DFT results

Compound  Space group  Case  lab value  Functional  Remark  Result
Al3Rh2IrRu3Ti3  No. 44  -  -  DFT-PBEsol  -  bulk modulus B 233 GPa
TiSrO3  No. 148  -1.5% biaxial strain parallel to (10-10)  -  PET-OMAD-S+D3(BJ) (machine-learned potential)  -  ΔE vs. the undeformed cell 3.554 meV atom⁻¹; average in-plane stress (σ_xx + σ_yy)/2 (tensile > 0) -3.083 GPa
CaGe  No. 63  -  -  SOGGA  -  V/N 23.9 Å³/atom
Sn5SSe3Te  I4mm  -  -  DFT (r2SCAN)  -  V/N 28.4 Å³/atom
SnSi5  No. 119  -  -  GFN1-xTB (tight binding)  -  bulk modulus B 81 GPa
GaHf3N2  No. 71  -  -  HISS+SOC  -  DOS within ~0.2 eV of E_F 0.208 states/eV per atom
In4BiSb2Se  I-42m  +1% biaxial strain in the (100) plane  -  hybrid DFT (HSE06)  -  V/N 36.1 Å³/atom
AuAgYMg  No. 139  -  -  optB88-vdW  -  formation enthalpy -0.57 eV per atom
MoNbN  No. 31  -  -  BEEF-vdW  -  V/N 12.9 Å³/atom
BiLiCa  No. 139  -  -  OFR2  -  DOS within ~0.2 eV of E_F 0.257 states/eV per atom
CdZn4S5  R3m  -  Cd0.2Zn0.8S (alloy): electronic permittivity 5.1 (infrared reflection)  DFT-PBEsol  -  lowest zone-center optical phonon frequency (negative if imaginary) 38.36 cm^-1; average electronic part of the relative permittivity 6.160; zero-frequency electronic refractive index (directional average) 2.482; optical anisotropy Δn (n_e − n_o) 0.032
Bi2AsP5S12  Pm  -  -  rVV10  -  CBM effective mass 0.41 m_e
RhLaP  No. 109  -  -  PBEsol+SOC  -  DOS within ~0.2 eV of E_F 0.572 states/eV per atom
Mn2CuGe  P4/mmm  -  -  N12  -  V/N 12.1 Å³/atom
SnCs2I3Br  No. 107  -  -  DFT (LDA)  -  calculated bandgap energy 0.70 eV
Ru2HfGe  No. 225  -  -  hybrid DFT (HSE06)  -  calculated minimum direct band gap 0.603 eV
Hg2La3  No. 139  -  -  DFT-PBEsol  without LO-TO splitting  highest phonon wavenumber at q = 0 (without LO–TO splitting) 95 cm^-1
MnNb4  No. 87  +3% biaxial strain parallel to (001)  -  DFT-PBEsol  -  DOS within ~0.2 eV of E_F 0.894 states/eV per atom; ΔE vs. the undeformed cell 24.62 meV atom⁻¹; average in-plane stress (σ_xx + σ_yy)/2 (tensile > 0) 7.767 GPa
Rb5HBr3F  No. 8  -  -  PBEsol+D3(BJ)  -  V/N 31.4 Å³/atom
Mg3CaH4As4  No. 3  -  -  r2SCANh  -  calculated minimum direct band gap 1.938 eV
Na6O2S  No. 162  -  -  MACE-MPA-0 (machine-learned potential)  -  elastic constant C44 16.26 GPa; highest Gamma-point phonon wavenumber of the calculated cell 371.2 cm^-1; isotropic Poisson ratio (VRH) 0.265; longitudinal wave speed c_L in a polycrystal 4.994 km s⁻¹; shear sound speed (polycrystalline) 2.824 km s⁻¹; elastic Debye temperature θ_D 341.1 K
GaInBP3  No. 156  uniaxially strained by -1% along [0001]  -  DFT-PBEsol  without LO-TO splitting  highest phonon wavenumber at q = 0 (without LO–TO splitting) 732 cm^-1
VTa3  No. 10  -  -  DFT (r2SCAN)  -  bulk resistivity at room temperature 26.7 μΩ cm
CaAsS3  R-3  -  -  HSE06+D3  -  highest Gamma-point phonon wavenumber of the calculated cell 439.4 cm^-1